First-principles data

amorphous InGaZnO4, In atom (bonded to 6 O; 3.74 Å from the defect) at interstitial H (charge -1; as H on metal; nearest metals Zn at 1.8 Å, In at 1.8 Å, In at 2.6 Å, In at 3.2 Å and Ga at 3.3 Å) by LAK on r²SCAN geometries (remark: such values missed their lab check, which had only other elements; a learned potential made the glass; usually not the lowest form at this charge; includes a lasting rearrangement of the glass) -> C_Q(¹¹⁵In) -215 MHz